Be/Si co-substituted wurtzite GaN with cation-site fractions of 12.5% Be and 12.5% Si, 0 GPa, one Ga36Be6Si6N48 quasirandom supercell, lowest of the unconstrained ferroelectric switching paths found, 48 formula units
functional: HSE06 on r²SCAN+rVV10 geometries
remark: not checked against measurements
energy barrier to polarisation reversal, ΔE_b: 88.0 meV per formula unit

In-for-W substitution in amorphous Ni55W45, mean value over the sites sampled
functional: r²SCAN
remark: not checked against measurements; a learned potential made the glass; only 1 site gave a value; sites were chosen for an easy hop of the host's atom
attractive interaction energy with a neighbouring W vacancy (negative if repulsive): 0.70 eV